DFT results

* Fe10Si (C2/m, no. 12): PBEsol magnetic moment 1.8 μ_B/atom
* Zr4YO9 (P1, no. 1), v_{O}^0 defect (site 2 of 9), 28-atom simulation cell: r²SCAN density of states within about 0.4 eV of the Fermi energy 0.134 states/eV per atom
* InPd6W (P4/mmm, no. 123), v_{Pd}^0 defect (next to 2 In, 8 Pd and 2 W), vs. pure elements, 32 atoms/cell: LDA (remark: doubtful: it includes the strain energy of another functional's geometry) formation enthalpy 2.4 eV
* PtLaAs (P63/mmc, no. 194), Al_{As} defect, substituted fraction x = 1/12: r²SCAN substitution energy E_sub 1.3 eV